Computed values

## wurtzite GaN (P63mc, No. 186), Ca–Ga defect pair (Ca_Ga–Ga_i), charge +2, atom: Ca with 6 N at 2.09 to 2.65 Å and 5 Ga at 2.48 to 2.63 Å, part of the defect
PBEsol ΔSCF on r2SCAN geometries results
remark: such values missed their lab check, which had only other elements
core-level Ca 2p binding-energy shift (relative to Ca on Ga's site at charge -1): 1.20 eV